DFT results

conversion of adsorbed NH3 and adsorbed oxygen into adsorbed NH2 and adsorbed OH on Ru(10-15) by harmonic transition-state theory on rev-vdW-DF2 (remark: this method missed its lab check on barriers) → log₁₀(k1/s⁻¹), forward step, per site with θ = 1 for each adsorbed reactant, T = 200 °C 3.1, log₁₀(k1/s⁻¹), forward step, per site with θ = 1 for each adsorbed reactant, T = 300 °C 4.7, log₁₀(k1/s⁻¹), forward step, per site with θ = 1 for each adsorbed reactant, T = 400 °C 5.8, log10 of the site-normalized backward rate constant in s⁻¹ at unit coverages, 300 °C 3.4
CH3C(a) → CH3(a) + C(a) on the molybdenum (110) surface by harmonic transition-state theory on rev-vdW-DF2 (remark: this method missed its lab check on barriers) → 200 °C forward rate constant, log10(k/s⁻¹) -2.1, 300 °C forward rate constant, log10(k/s⁻¹) 0.4, 400 °C forward rate constant, log10(k/s⁻¹) 2.2, log10 of the site-normalized backward rate constant in s⁻¹ at unit coverages, 300 °C -0.2